Calculated properties

r2SCAN+rVV10 predicts that XeF₂ adsorbate on θ-TaN(0001) with 100% NH occupancy of the next N layer sites (coverage 1.12 per nm², reacted: split into Xe (unbound) and 2 × HF (with H from the surface, unbound), 2 Xe-F bonds opened) (remark: an idealized termination) has a shortest F-H bond length between adsorbate and surface of 0.97 Å and a length of the shortest F-H···N H-bond, measured from the adsorbate H atom to the acceptor of 1.59 Å.